DFT results

1. hydroxylated α-cristobalite SiO<sub>2</sub>(101) (single silanols, 4.9 OH/nm²), C atom (in C4H11OSi; bonded to 2 H, O and C) of the adsorbed product of the step O-H* + SiMe3(OEt) → O-SiMe2(OEt)* + CH4, adsorbate coverage of 0.61 per nm²: PBEsol ΔSCF on r2SCAN+rVV10 geometries (remark: not checked against measurements; the product may have lower forms) core-level C 1s binding-energy shift (relative to C bonded to 2 H, O and C in gaseous SiMe3(OEt)) 0.60 eV